1. monoclinic C1 Si7 in Pm: GFN1-xTB (tight binding) DOS near E$_{F}$ (about ±0.2 eV) 0.050 states/eV per atom
2. delafossite PdCoO$_{2}$, -2% uniaxial strain along [0001]: DFT (PBEsol) DOS near E$_{F}$ (about ±0.2 eV) 0.152 states/eV per atom, average Fermi velocity 5.598 10⁵ m/s, E$_{strain}$ 6.291 meV/atom, uniaxial stress (tension positive) -9.772 GPa
3. YCuZnAl2 in I4mm: DFT (PBEsol) DOS near E$_{F}$ (about ±0.2 eV) 0.398 states/eV per atom
4. tetragonal P3 Rh4 Sr1 in P4/mmm: MS1 DOS near E$_{F}$ (about ±0.2 eV) 0.314 states/eV per atom
5. SnSi4CGe4 in I-4m2, +4.5% shear strain between [110] and [001]: AM05 DOS near E$_{F}$ (about ±0.2 eV) 0.163 states/eV per atom
6. In3AlN2P2 in Cm, on the lattice of In3AlN2As2: DFT (r2SCAN) DOS near E$_{F}$ (about ±0.2 eV) 0.088 states/eV per atom
7. monoclinic Nb1 S3 Se1 Sn2 Te2 in Cm: r2SCAN+rVV10+SOC DOS near E$_{F}$ (about ±0.2 eV) 0.327 states/eV per atom
8. cubic Cu1 In1 Ir1 Zr1 in F$\bar{4}$3m: DFT (PBEsol) DOS near E$_{F}$ (about ±0.2 eV) 0.702 states/eV per atom, average Fermi velocity 3.688 10⁵ m/s, modulus of rigidity (Hill average) 42.10 GPa, VRH-averaged elastic modulus E 116.7 GPa, elastic tensor component C$_{11}$ 193.9 GPa, elastic tensor component C$_{12}$ 158.3 GPa
9. monoclinic MoSe$_{2}$ (molybdenum(IV) selenide) in P2$_{1}$/m, -1.2% biaxial strain in the (001) plane: rev-vdW-DF2 (remark: doubtful: the average over energy may be far from the value at the Fermi level itself, and can even change the other way) DOS near E$_{F}$ (about ±0.2 eV) 0.239 states/eV per atom
10. TiAg5 in Cmmm, on the lattice of MnAg5: hybrid DFT (HSE06) DOS near E$_{F}$ (about ±0.2 eV) 0.301 states/eV per atom, spin polarization around the Fermi energy -9.05 %, highest spin moment of any atom 1.489 μ_B
11. tetragonal Ag1 As2 Ca1 in P4/nmm: DFT (PBEsol) DOS near E$_{F}$ (about ±0.2 eV) 0.606 states/eV per atom
12. tetragonal As2 Hf1 Mn2 in I4/mmm: DFT (PBEsol) DOS near E$_{F}$ (about ±0.2 eV) 0.815 states/eV per atom, modulus of rigidity (Hill average) 59.03 GPa, VRH-averaged elastic modulus E 159.9 GPa, elastic tensor component C$_{11}$ 258.3 GPa, elastic tensor component C$_{12}$ 133.4 GPa, elastic tensor component C$_{13}$ 144.4 GPa